{"compound": "Pb3TiO6", "space_group": "Cmc21", "method": "r2SCAN meta-GGA", "average electron effective mass [m_0]": 0.79}
{"compound": "Rb2K2IrO4", "space_group": "C2/m", "method": "r2SCAN meta-GGA", "average electron effective mass [m_0]": 15.00}